DFT results

1. slab model of the orthorhombic Pca21 HfO₂ (001) surface (free-standing, 6 cation layers), polar axis c, with 1 × (O replaced by N on the positive face and H⁺ added on the negative face) per 26 Å² cell: r2SCAN+rVV10 (remark: not checked against measurements) mean bond length of O bound to 2 cations (at the polarization's negative face) 2.00 Å, mean Bader charge of O bound to 2 cations (at the polarization's negative face) -1.25 e, mean bond length of O bound to 3 cations (at the polarization's negative face) 2.16 Å, mean Bader charge of O bound to 3 cations (at the polarization's negative face) -1.35 e, mean bond length of OH bound to 2 cations (at the polarization's negative face) 2.16 Å, mean Bader charge of OH bound to 2 cations (at the polarization's negative face) -0.68 e
2. electron-impact fragmentation of SO₂(OH) gas into the positive ion SO₂⁺ and the negative ion OH⁻: PBE0-D3(BJ)//ωB97X-D3(BJ) (remark: not checked against measurements) thermochemical threshold energy at 0 K 11.99 eV
3. bare Cu(111), reaction HfCp(NMe2)3 → C11H22HfN3* + H* (by C-H scission; HfCp(NMe2)3 = (cyclopentadienyl)tris(dimethylamido)hafnium) at a full inhibitor layer of pyridine (bound by pyridine → C5H4N* + ½ H2; 4.7 per nm²), 1.48 nm² cell, gas at 10 Pa: transition-state theory on optB88-vdW//r2SCAN+rVV10 (remark: not checked against measurements; the inhibitors move aside, over an unknown barrier; with estimated vibrations) Arrhenius activation energy of the reaction from the adsorbed state (250 °C) 2.63 eV, log10 of the rate constant of the reaction from the adsorbed state in s⁻¹ (250 °C) -12.6, log10 of the reaction probability per collision (250 °C) -24.9
4. isolated TiO₂(100) slab of 8 cation layers cleaved from bulk anatase (I41/amd), 2×1 cell, with 4 H2O taken up on each face per 72 Å² cell: r2SCAN+rVV10 (remark: not checked against measurements; these methods wrongly put other TiO2 phases below rutile) energy relative to the bulk rutile (P42/mnm) phase and free H2O at 0 K -9.5 meV per cation, energy of the crystal that it was cut from relative to the bulk rutile (P42/mnm) phase -4.3 meV per cation
5. gas-phase ion-pair dissociation e⁻ + InCl(OH) → In(OH)⁺ + Cl⁻ + e⁻: r2SCAN-D4//ωB97X-D3(BJ) (remark: not checked against measurements) thermochemical threshold energy at 0 K 7.59 eV
6. clean Ru(0001) surface, reaction [C4H9S]* + TiCl4 → Cl* + [C4H9S]TiCl3 at a full inhibitor layer of butanethiol (bound by BuSH → C4H9S* + ½ H2; 5.7 per nm²), 1.57 nm² cell, gas at 10 Pa: transition-state theory on optB88-vdW//r2SCAN+rVV10 (remark: not checked against measurements; from a constrained structure, not a true saddle; the top may be a constrained point on the way into the layer; with estimated vibrations) Arrhenius activation energy of the reaction from the adsorbed state (250 °C) 2.62 eV, log10 of the rate constant of the reaction from the adsorbed state in s⁻¹ (250 °C) -13.2, log10 of the reaction probability per collision (250 °C) -23.1
7. loss of one CH₃C(CH₂)CH₃ ligand from Ta(CH₃C(CH₂)CH₃)(CH₃)₃Cl* to form Ta(CH₃)₃Cl* and CH₃C(CH₂)CH₃* on aluminum-terminated Al₃Ta(110): r2SCAN+rVV10//rev-vdW-DF2 (remark: this method puts whole depositions too far uphill) reaction energy (each species adsorbed separately) -1.17 eV
8. cubic RhAl (rhodium aluminide) (Pm-3m, no. 221), Ru incorporated on the Rh sublattice (Ru_Rh): PBEsol + defect scattering theory (remark: not checked against measurements) residual resistivity in the dilute limit 0.987 μΩ cm per at.%
9. hydrogenated a-SiCN containing 21 atom % H (Si₄₆N₃₂C₂₆H₂₈ supercell), reaction Si-N + H2O → Si-OH + H-N of one molecule with one Si-N bond, at one 1.79 Å bond picked as typical, with the attacked Si bonded to 4 N, and the leaving N to 3 Si at angles of 115° and 124° to the bond: r2SCAN+rVV10 (remark: this method missed its lab check on reaction energies; the glass is a bond-switching model; this glass's gap and easiest reactions may be those of defects) reaction energy (from the free gas and the empty glass, negative if favourable) 1.41 eV
10. SrCd (Pm-3m), r2SCAN structure: r2SCAN with spin–orbit coupling product ρλ of resistivity and mean free path (constant mean free path) 14.1 ×10⁻¹⁶ Ω m²
11. cubic Al (aluminum) (Fm-3m, no. 225), substitutional Hf impurity (Hf_Al): DFT (r2SCAN) relaxation volume (216-site supercell) 8.2 Å³, distance from the defect atom to the nearest Al atom 2.86 Å
12. Al,Y-codoped polar orthorhombic (Pca2_1) Hf₀.₅Zr₀.₅O₂ with Al on 6.25% and Y on 6.25% of the cation sites and compensating vacancies on 3.12% of the O sites, stress-free, one quasi-random Hf14Zr14Al2Y2O62 cell: r2SCAN+rVV10 mean static permittivity (at fixed strain) 26.2, static permittivity along the long axis a (at fixed strain) 20.4, static permittivity along b (at fixed strain) 26.0, static permittivity along the polar axis c (at fixed strain) 32.3
13. amorphous mixed oxide of indium, gallium and zinc in the atomic proportions 2:1:1, In atom (bonded to 6 O; 3.92 Å from the defect) at an O vacancy holding one H (charge -1; as H on metal; the missing O was bonded to 3 In and 1 Zn; nearest metals In at 2.0 Å, In at 2.1 Å, Zn at 2.3 Å, In at 2.5 Å and Zn at 3.3 Å): DFT (r2SCAN) (remark: such values missed their lab check, which had only other elements; a learned potential made the glass; it may ionize in a larger cell; metals trap two of the electrons, and in HSE06 such forms are almost never as stable as charge +1; includes a lasting rearrangement of the glass) quadrupole coupling C_Q of ¹¹⁵In -259 MHz, field-gradient asymmetry η 0.67
14. diamond-cubic germanium, O interstitial next to an O interstitial (Oᵢ–Oᵢ), at the measured lattice, charge 0, atom: O with 2 Ge at 1.79 to 1.81 Å, part of the defect: r2SCAN ΔSCF (remark: such values missed their lab check; one k-point can split like atoms by about 0.3 eV) core-level O 1s binding-energy shift (relative to interstitial O at charge 0) 0.24 eV, initial-state part of the O 1s shift (relative to interstitial O at charge 0) 0.27 eV, final-state (screening) part of the O 1s shift (relative to interstitial O at charge 0) -0.03 eV
15. Mg-doped polar orthorhombic HfO₂ (Pca2₁) with Mg on 3.12% of cation sites and charge-compensating vacancies on 1.56% of O sites, (001) film at +1% biaxial strain, one quasi-random Hf31MgO63 cell, uniform polarization reversal with oxygen crossing the cation planes, through Pbcm: DFT (r2SCAN) (remark: the same calculation in r2SCAN+rVV10 missed its lab check; real films switch at far lower fields) intrinsic coercive field from the path's steepest slope (forward) 18.1 MV/cm, intrinsic coercive field from the path's steepest slope (backward) 18.1 MV/cm
16. InGaZnO₄ quenched into the amorphous state at 3 K ps⁻¹, Zn atom (bonded to 4 O; 3.67 Å from the defect) at interstitial H (charge -1; as H on metal; nearest metals Ga at 1.7 Å, Zn at 1.9 Å, Ga at 2.4 Å, Ga at 2.6 Å and Ga at 3.2 Å): DFT (r2SCAN) (remark: not checked against measurements; a learned potential made the glass; usually not the lowest form at this charge; without the cell's charged background, about 0.2 eV higher per unit of positive charge; with the core hole its sign may differ) initial-state Zn 1s binding-energy shift (relative to its element's mean in the defect-free film) -0.13 eV, initial-state Zn 1s binding-energy shift (relative to the same atom without the defect) -0.03 eV
17. gas-phase dissociation GeCl2(NMe3)⁺ → GeCl2 + NMe3⁺: ωB97M-V//ωB97X-D3(BJ) (remark: not checked against measurements) dissociation energy at 0 K 0.65 eV
18. reaction TiCpCl3* → TiCl3* + (Cp)* on Si-terminated C54-TiSi2(111) precovered with 8.8 Cl per nm², 1.36 nm² cell: harmonic transition-state theory on optB88-vdW//rev-vdW-DF2 (remark: the same calculation in rev-vdW-DF2 missed its lab check on clean surfaces' barriers; the surface itself rearranges; the layer rearranges into a lower form than its reference; counts from the reactant's rearranged layer; the top may be too high, as its layer is in a higher form than the reactant's; the search may have missed a lower arrangement of the layer; may include a further rebuilding of the surface; a lower path may have been missed; only an estimate, as no saddle converged; may be too fast, as any rise to the separated fragments isn't counted) log10 of the forward rate constant in s⁻¹ (200 °C) -27.2, log10 of the forward rate constant in s⁻¹ (300 °C) -20.1, log10 of the forward rate constant in s⁻¹ (400 °C) -15.0
19. amorphous oxide of In and Ga in the atomic ratio 1:2, Ga atom (bonded to 5 O; 3.48 Å from the defect) at an O vacancy holding one H (charge +1; as H on metal; the missing O was bonded to 1 In and 2 Ga; nearest metals Ga at 1.9 Å, Ga at 2.0 Å, In at 2.3 Å, In at 3.3 Å and Ga at 3.5 Å): DFT (r2SCAN) (remark: such values missed their lab check; a learned potential made the glass; the sign means little, as η is near 1) quadrupole coupling C_Q of ⁷¹Ga 8.9 MHz, field-gradient asymmetry η 0.99
20. the aqueous cleavage of the Si-O bond of Si(OSiH3)3-OH (a cluster model of SiO2) by HF2⁻ with NH4⁺, 3 further explicit waters, etchant at 1 mol/L, its parts already together, an alternative to the lowest path found, associative path: ωB97M-V/SMD//B3LYP-D4 (remark: this method missed its lab check) Gibbs energy barrier at 25 °C (largest rise from the reactants or any minimum reached first) 55.4 kJ/mol
21. cubic AlIr (Pm-3m, no. 221), free-standing [110] nanowire (d = 1.53 nm), 58 atoms per repeat, as Al29Ir29, 300 K, current along the wire: PBEsol + non-self-consistent spin-orbit coupling on rescaled r2SCAN geometries (remark: not checked against measurements; functionals differ widely on its moments; its moments gain little, and may vanish with more k-points; the k-mesh may miscount a channel) ballistic conductance (Fermi level shifted by -0.2 eV) 9.55 G₀, ballistic conductance (Fermi level shifted by -0.1 eV) 9.65 G₀, ballistic conductance (Fermi level shifted by +0.1 eV) 8.58 G₀, ballistic conductance (Fermi level shifted by +0.2 eV) 6.89 G₀
22. SiO₂(101) (α-cristobalite, single SiOH: 4.9 nm⁻²), C atom (in C7H19HfN2O; bonded to 2 H, N and C; one of 2 alike) of the adsorbed product of the step O-Hf(NEtMe)3* + MeOH → O-Hf(NEtMe)2(OMe)* + HNEtMe (earlier: Hf(NEtMe)4 binds at O-H and loses NEtMe as HNEtMe), coverage 0.61 per nm²: PBEsol ΔSCF on r2SCAN+rVV10 geometries (remark: its lab check passed, but had no case like this; the product may have lower forms) core-level C 1s binding energy (from the vacuum level of the adsorbate-free surface, calibrated to one measured line) 290.54 eV
23. AlN(10-10) slab with a single H adsorbed on every top-layer N and a single NH₂ on every top-layer Al, band of the torsion of CH3 bonded to N (mixed with the torsion of CH3 bonded to C; one mode per cell) at the reacting site after the step N-H* + Hf(NEtMe)4 → N-Hf(NEtMe)3* + HNEtMe, 0.9 nm² cell: DFT (PBEsol) (remark: not checked against measurements; the product may have lower forms; less sure, as it couples to atoms that were held) infrared intensity (per cell, field normal to the surface) 0.4 km/mol
24. the gas-phase dissociative ionization e⁻ + SiCl3(dmp) → SiCl3⁺ + dmp + 2 e⁻, dmp: 3-dimethylaminopropyl: PBE0-D3(BJ)//ωB97X-D3(BJ) (remark: not checked against measurements) thermochemical threshold energy at 0 K 11.73 eV
25. interstitial H near the interface of amorphous HfO2 on amorphous InGaZn4O7, 1.1 Å into the amorphous HfO2 from interface 1, bonded to 1 O at charge +1, bonded to 1 Hf + 1 Zn at charge -1, Fermi level at the VBM of amorphous InGaZn4O7, against H2 molecules: HISS (remark: one site in one model; not checked against measurements) formation energy (charge +1) -3.53 eV
26. gaseous MnCl2⁻, quintet, anion of: manganese dichloride: ωB97X-D3(BJ) harmonic wavenumber (mode 1 of 4 in ascending order) 90 cm-1, harmonic wavenumber (mode 2 of 4 in ascending order) 90 cm-1, harmonic wavenumber (mode 3 of 4 in ascending order) 280 cm-1, harmonic wavenumber (mode 4 of 4 in ascending order) 399 cm-1
27. amorphous In-Ga-Zn oxide (In:Ga:Zn = 10:1:1), interstitial H (charge 0; as H on metal; nearest metals Zn at 1.8 Å, In at 2.4 Å, Ga at 2.7 Å, In at 3.0 Å and Ga at 3.1 Å): DFT (r2SCAN) (remark: not checked against measurements; a learned potential made the glass; this form is never the stable one in HSE06) standard deviation of the whole ESR pattern from In, Ga and H hyperfine splittings 22.5 mT, standard deviation of the whole ESR pattern from In, Ga and H hyperfine splittings (without the nucleus that adds most) 12.8 mT, participation ratio of the spin (as a share of a cell of about 180 atoms) 0.028
28. the gas-phase dissociation Te(tBu)2 → Te(tBu) + tBu: CCSD(T)//ωB97X-D3(BJ) (remark: not checked against measurements) bond dissociation energy at 0 K 1.99 eV
29. HfO2 on In-terminated InAs(001), Hf atom (bonded to 7 O at 2.07 to 2.23 Å; 3.7 Å into the amorphous HfO2 from the interface) in a stack: hybrid DFT (HSE06) (remark: one small model of the interface) intrinsic-atomic-orbital (IAO) charge of Hf (ground state) 1.56 e
30. lone Ni adatom at an A-type step edge on the Ni(111) surface: RPBE (remark: the same calculation in r2SCAN+rVV10 missed its lab check on barriers) hopping barrier on the upper terrace 0.096 eV, hopping barrier along the step's foot 0.413 eV, barrier for descending the step by a hop, from its upper edge 0.578 eV, Ehrlich-Schwoebel barrier by a hop (descent saddle less terrace saddle) 0.478 eV, barrier for descending the step by exchange, from its upper edge 0.406 eV, Ehrlich-Schwoebel barrier by exchange (descent saddle less terrace saddle) 0.307 eV
31. an isolated pair of neutral N and Si atoms, lowest electronic state found, spin-unrestricted: scalar-relativistic r2SCAN net number of unpaired spins (0.9 Å apart) 1, net number of unpaired spins (1 Å apart) 1, net number of unpaired spins (1.1 Å apart) 1, net number of unpaired spins (1.2 Å apart) 1, net number of unpaired spins (1.3 Å apart) 1, net number of unpaired spins (1.4 Å apart) 1
32. wurtzite gallium nitride (P6₃mc, no. 186), S–vacancy pair moving on the N sublattice, path: the lowest for long-range travel within one plane, charge +2: DFT (PBEsol) (remark: the pair may not be bound; a rival form or path lies close; not checked against measurements) migration volume (positive if pressure raises the barrier) 2.6 Å³, slope of the migration barrier with tensile biaxial strain in the (001) plane -100 meV/%, slope of the migration barrier with tensile strain under uniaxial stress along [100] (minimum over orientations) -97 meV/%, slope of the migration barrier with tensile strain under uniaxial stress along [100] (maximum over orientations) 63 meV/%